Calculated properties

InSr₃O (space group No. 15) was studied in r2SCAN+rVV10, where its ρ × λ (worst axis) equals 246 ×10⁻¹⁶ Ω m².

Ga₆Rh₅ (space group No. 71) was studied in r²SCAN, where its ρ × λ (worst axis) equals 31.2 ×10⁻¹⁶ Ω m².

CuIrRh₆ (space group No. 123) was studied in r²SCAN, where its ρ × λ (worst axis) equals 7.67 ×10⁻¹⁶ Ω m².

Ag₂PtBa₄ (space group No. 12) was studied in r²SCAN, where its ρ × λ (worst axis) equals 51.1 ×10⁻¹⁶ Ω m².

Ir2PtZn6 (space group P6/mmm) was studied in r²SCAN, where its ρ × λ (worst axis) equals 12.5 ×10⁻¹⁶ Ω m².

Within r²SCAN, rhombohedral MoB₂ is found to have a ρ × λ (worst axis) of 10.4 ×10⁻¹⁶ Ω m².

Pd₂Ca₃Sr₄ (space group No. 12) was studied in r²SCAN, where its ρ × λ (worst axis) equals 77.4 ×10⁻¹⁶ Ω m².

CdAu₅Li₆ (space group No. 71) was studied in r²SCAN, where its ρ × λ (worst axis) equals 13.1 ×10⁻¹⁶ Ω m².

Within r²SCAN, MgRh4Zn2Si (space group P4/mmm) is found to have a ρ × λ (worst axis) of 14.6 ×10⁻¹⁶ Ω m².

YCu3Ga2 (space group Cmmm) was studied in r²SCAN, where its ρ × λ (worst axis) equals 12.4 ×10⁻¹⁶ Ω m².

AgPd₂Mg₄ (space group No. 166) was studied in r²SCAN, where its ρ × λ (worst axis) equals 12.0 ×10⁻¹⁶ Ω m².

Within r²SCAN, Al₂Au₄Sr₃ (space group No. 12) is found to have a ρ × λ (worst axis) of 33.0 ×10⁻¹⁶ Ω m².

Within r²SCAN, La2Ir3CuAs4 (space group P-4m2) is found to have a ρ × λ (worst axis) of 43.7 ×10⁻¹⁶ Ω m².

Sc3Cu4Si2 (space group P-62m) was studied in r²SCAN, where its ρ × λ (worst axis) equals 20.5 ×10⁻¹⁶ Ω m².

Within r²SCAN, Co₆FeTi (space group No. 123) is found to have a ρ × λ (worst axis) of 13.1 ×10⁻¹⁶ Ω m² and a spin polarization P of the electric current of -15 %.

Al₄RhCo₃ (space group No. 123) was studied in r²SCAN, where its ρ × λ (worst axis) equals 37.6 ×10⁻¹⁶ Ω m² and its spin polarization P of the electric current equals 11 %.